Calculated properties

the beryllium sulfide BeS (P4₂/mnm) was studied in HSE06, where its volume equals 15.0 Å³ per atom. Within r2SCAN, the yttrium zirconium oxide Y₂Zr₃O₉ (P1) is found to have a formation energy of -3.77 eV per atom. Within PBEsol, CsCu4P2 (Cmmm) is found to have a phonon-limited resistivity at 300 K of 23.8 μΩ cm. Cs₂Al₂O₃(O₂) (C2/m) was studied in HSE06, where its calculated band gap equals 5.26 eV. TaVH2 (P2/m) was studied in r2SCAN, where its highest vibration at Γ, without the longitudinal shift equals 1555 cm⁻¹, its lowest optical vibration equals 161 cm⁻¹ and its frequency of H in step with its own copies equals 1361 cm⁻¹. Within DD-r²SCANH with spin-orbit coupling, (SCl2)(Br2) (Pmmn) is found to have a calculated band gap of 2.13 eV. Ru3Rh3Ge8 (I-4) was studied in r2SCAN, where its volume equals 15.8 Å³ per atom. the potassium copper aluminum selenide KCuAl₂Se₄ (Ama2) was studied in HISS, where its calculated band gap by HISS equals 3.16 eV and its calculated excess of the least direct gap over the band gap by HISS equals 0.01 eV. AgVO3 (R3c) was studied in r2SCAN, where its electronic permittivity equals 7.20. 2H-PbI₂ was studied in rev-vdW-DF2, where its calculated band gap of a free layer equals 2.52 eV. Within HSE06, CuBSeS (Cc) is found to have a calculated band gap of 2.37 eV. Within r²SCAN+U, the lithium manganese iron oxide LiMn₂FeO₆ (R3) is found to have a largest atomic moment of 3.90 μB, a magnetisation of 0.12 T and a lead of parallel spins over the best other order of -75 meV per magnetic atom. Within r2SCAN, LiAl3 (I4/mmm) is found to have a logarithmic mean energy of the phonons that couple of 24.5 meV, a London penetration depth without defects in r2SCAN of 30 nm, a coherence length without defects in r2SCAN of 557 nm, a spread of the superconducting gap over the Fermi surface in r2SCAN of 39 % and a product of λ and the phonons' mean square energy in r2SCAN of 401 meV². Within HSE06, PbB₂O₃F₂ (P31m) is found to have a calculated band gap of 6.73 eV. AgAuCl4 (C2/c) was studied in r²SCAN+D4, where its magnetic moment equals 0.00 μB per atom. Within HSE06, ScCuSn intermetallic (F4̄3m) is found to have a calculated band gap of 0.00 eV.